With DFT (r2SCAN), we obtain for C substituting for N (next to 4 Al) in Sc2Al3N5 (space group Imm2) (1 in 25) an a of 3.231 Å, a lattice constant b of 16.52 Å, a unit-cell parameter c of 4.498 Å, an average distance from the dopant site to its 4 nearest neighbors of 2.012 Å and a relative change in mean atomic volume of 0.975 %.

Calculations on a (100)-oriented Bi2Co2TaSc surface (space group No. 31) (6.4 Å film) with hybrid DFT (HSE06) yield an IP of 4.24 eV.